Simulation summary

compound	symmetry	system	theory	(-/+) level relative to the valence band maximum [eV]	(-/+) level's depth below the conduction band minimum [eV]
Bi2Ti2O7	C2/m	Sn on Bi's site	r²SCAN with HSE06 band edges	2.45	1.40
tin(II) monofluorophosphate	P21/c	F-on-O antisite defect, crystallographic site 4e, x/a = 0.24, y/b = 0.58, z/c = 0.98	DFT-HSE06	2.85	1.61